Calculated properties

H-terminated Si(111) with one H per top-layer Si atom, etch step (*Si)SiH2Cl + H(g) → *Si• + SiH3Cl(g) (H• breaking the last Si-Si back bond), 1.15 nm² surface cell; RPBE//r2SCAN+rVV10 (remark: not checked against measurements); pre-reaction adsorption energy, negative for a bound state: 0.04 eV; reaction energy at infinite separation of both reactants and products: -1.36 eV; reaction energy from the separated reactants to the adsorbed products, before desorption: -1.23 eV; desorption energy of the product molecule: -0.13 eV